Simulation summary

According to DFT-PBEsol, the band of the torsion of OH bonded to Si (2 modes per cell) at the reacting site after the step O-H* + Hf(OMe)4 → O-Hf(OMe)3* + MeOH on OH-terminated α-cristobalite SiO2(101) with 4.9 single Si-OH groups per nm² (1.6 nm² surface cell) (remark: such values missed their lab check in r2SCAN+rVV10; the product may have lower forms) has a harmonic band position averaged over modes with intensities as weights of 816 cm-1.

According to r²SCAN+rVV10, the band of the bend of SiH bonded to Cl and two Si (the lower in wavenumber of 2 such; one mode per cell) at the reacting site before the step Cl* + H* → HCl(g) (with one atom from each of two neighbouring top atoms that aren't dimerised (SiH-Cl and GeH-H); each site atom also has an outer H) on otherwise H-terminated Si(001)-2×1 (2.4 nm² surface cell) has a wave number (harmonic) of 653 cm-1 and a harmonic frequency with H replaced by D of 485 cm-1.